First-principles data

According to DFT-r2SCAN, an O atom (bonded to 1 In and 2 Zn; 2.90 Å from the defect) at an O vacancy with one H 2.4 Å away (charge -1; as H on metal; the missing O was bonded to 1 In and 2 Zn; the metals nearest to the vacant site are Zn at 1.5 Å, Zn at 1.6 Å, In at 2.4 Å, Zn at 2.8 Å and Zn at 2.9 Å) in amorphous In-Ga-Zn oxide (In:Ga:Zn = 5:1:6) (remark: not checked against measurements; a learned potential made the glass; it may ionize in a larger cell; metals trap two of the electrons, and in HSE06 such forms are almost never as stable as charge +1; without the cell's charged background, about 0.2 eV higher per unit of positive charge; with the core hole its sign may differ) has an O 1s binding energy shift in the initial-state approximation, relative to the O mean in the pristine film of -0.36 eV and an O 1s binding energy shift without final-state effects, relative to the same atom in the absence of the defect of -0.04 eV.
At the DFT-r2SCAN level, an O atom (bonded to 1 In and 3 Zn; 3.37 Å from the defect) at an O vacancy holding one H (charge +1; as H on metal; the missing O was bonded to 1 In and 3 Zn; nearest metals Zn at 1.8 Å, Zn at 2.0 Å, In at 2.4 Å, Zn at 2.5 Å and Zn at 3.0 Å) in amorphous In-Zn oxide (In:Zn = 1:3) (remark: not checked against measurements; a learned potential made the glass; without the cell's charged background, about 0.2 eV higher per unit of positive charge; with the core hole its sign may differ) shows an O 1s binding energy shift in the initial-state approximation, relative to the O mean in the pristine film of 0.05 eV and an O 1s binding energy shift without final-state effects, relative to the same atom in the absence of the defect of 0.18 eV.
According to DFT-r2SCAN, an O atom (bonded to 3 Ga; 3.44 Å from the defect) at an O vacancy holding two H (charge 0; as two H on metals; the missing O was bonded to 3 Ga; nearest metals Ga at 1.7 Å, Ga at 2.1 Å, Ga at 2.9 Å, Ga at 3.2 Å and Ga at 3.5 Å) in amorphous form of Ga2O3 (remark: not checked against measurements; a learned potential made the glass; with the core hole its sign may differ) has an O 1s binding energy shift in the initial-state approximation, relative to the O mean in the pristine film of 0.53 eV and an O 1s binding energy shift without final-state effects, relative to the same atom in the absence of the defect of 0.13 eV.
At the DFT-r2SCAN level, an O atom (bonded to 2 Ga and 1 Zn; 3.53 Å from the defect) at interstitial H (charge +1; as a hydroxyl; nearest metals Zn at 2.3 Å, Ga at 2.4 Å, Zn at 2.5 Å, Ga at 2.7 Å and Ga at 3.2 Å) in amorphous gallium zinc oxide with an atomic Ga:Zn ratio of 2:1 (remark: not checked against measurements; a learned potential made the glass; includes a lasting rearrangement of the glass; without the cell's charged background, about 0.2 eV higher per unit of positive charge; with the core hole its sign may differ) shows an O 1s binding energy shift in the initial-state approximation, relative to the O mean in the pristine film of 0.04 eV and an O 1s binding energy shift without final-state effects, relative to the same atom in the absence of the defect of 0.01 eV.
According to DFT-r2SCAN, an O atom (bonded to 3 Ga; 3.89 Å from the defect) at an O vacancy with one H 3.6 Å away (charge -1; as H on metal; the missing O was bonded to 1 In and 2 Ga; the metals nearest to the vacant site are In at 1.5 Å, Ga at 1.7 Å, In at 2.5 Å, Ga at 3.0 Å and Ga at 3.3 Å) in amorphous In-Ga oxide (In:Ga = 1:2) (remark: not checked against measurements; a learned potential made the glass; metals trap two of the electrons, and in HSE06 such forms are almost never as stable as charge +1; without the cell's charged background, about 0.2 eV higher per unit of positive charge; with the core hole its sign may differ) has an O 1s binding energy shift in the initial-state approximation, relative to the O mean in the pristine film of 0.12 eV and an O 1s binding energy shift without final-state effects, relative to the same atom in the absence of the defect of 0.15 eV.
According to DFT-r2SCAN, an O atom (bonded to 2 In and 1 Ga; 3.48 Å from the defect) at an O vacancy (charge 0; the missing O was bonded to 2 In and 1 Ga; nearest metals Ga at 1.5 Å, In at 1.7 Å, In at 2.5 Å, Ga at 2.8 Å and Zn at 3.1 Å) in In-Ga-Zn oxide (amorphous, 2:3:1 metal atomic ratio) (remark: not checked against measurements; a learned potential made the glass; with the core hole its sign may differ) has an O 1s binding energy shift in the initial-state approximation, relative to the O mean in the pristine film of -0.62 eV and an O 1s binding energy shift without final-state effects, relative to the same atom in the absence of the defect of -0.37 eV.
At the DFT-r2SCAN level, an O atom (bonded to 4 Zn; 2.97 Å from the defect) at an O vacancy holding one H (charge +1; as H on metal; the missing O was bonded to 1 Ga and 2 Zn; nearest metals Zn at 1.8 Å, Ga at 1.8 Å, Ga at 2.8 Å, Zn at 2.9 Å and Zn at 3.4 Å) in amorphous In-Ga-Zn oxide (In:Ga:Zn = 1:3:6) (remark: not checked against measurements; a learned potential made the glass; without the cell's charged background, about 0.2 eV higher per unit of positive charge; with the core hole its sign may differ) shows an O 1s binding energy shift in the initial-state approximation, relative to the O mean in the pristine film of 0.04 eV and an O 1s binding energy shift without final-state effects, relative to the same atom in the absence of the defect of 0.12 eV.
According to DFT-r2SCAN, an O atom (bonded to 3 In; 2.83 Å from the defect) at interstitial H (charge -1; as a hydroxyl; nearest metals Zn at 2.5 Å, Zn at 2.7 Å, In at 2.8 Å, In at 2.8 Å and In at 2.9 Å) in amorphous indium zinc oxide with an atomic In:Zn ratio of 5:1 (remark: not checked against measurements; a learned potential made the glass; it may ionize in a larger cell; metals trap two of the electrons, and in HSE06 such forms are almost never as stable as charge +1; without the cell's charged background, about 0.2 eV higher per unit of positive charge; with the core hole its sign may differ) has an O 1s binding energy shift in the initial-state approximation, relative to the O mean in the pristine film of 0.20 eV and an O 1s binding energy shift without final-state effects, relative to the same atom in the absence of the defect of -0.08 eV.